First-principles data

bilayer of GaSe-type GaInS2 (S-In-Ga-S from the bottom) on HfSe2 midway between AbC AbbA and AbC BccB stacking, sites lettered from the bottom, anions in capitals, strained to a common lattice / r²SCAN+rVV10 (remark: not checked against measurements) / energy relative to AbC AbbA stacking 18.87 meV per unit cell / vertical distance between the nearest atomic planes of adjacent layers 3.233 Å / electrostatic potential offset between vacuum plateaus (top minus bottom) 374.9 mV
parallel bilayer of GaSe-type AlS on HfS2 in AbC CaaC stacking, sites lettered from the bottom, anions in capitals, strained to a common lattice / HSE06-D3(BJ) on r²SCAN+rVV10 geometries (remark: not checked against measurements; sensitive to the layer spacing, which this method didn't relax) / energy relative to AbC AbbA stacking 95.57 meV per unit cell